Calculated properties

Crystal & Space group & Case & Theory & Lowest optical phonon frequency at Γ (imaginary shown as negative) [cm^-1] \\
\hline
orthorhombic Hf$_{3}$Ga$_{3}$Al$_{2}$ & Pmmm, No. 47 & - & PBEsol & 88.66 \\
monoclinic ordered Y$_{2}$Ga$_{0.5}$Al$_{0.5}$N$_{3}$ & C2/m, No. 12 & - & PET-OMat-S (machine-learned potential) & -145.9 \\
triclinic C$_{11}$H$_{15}$CuCl$_{2}$N$_{2}$O$_{2}$ & P1, No. 1 & pressure: 4 GPa & PET-MAD-S 1.6+D3(BJ) (machine-learned potential) & 49.85 \\
TiCu2Ga5 & I4/mmm & - & PET-OMat-S (machine-learned potential) & 77.82 \\